{"compound": "(100)-oriented BaSrGaTaO6 surface", "space_group": "F-43m, No. 216", "method": "r2SCAN", "E_surf [J/m²]": 1.26}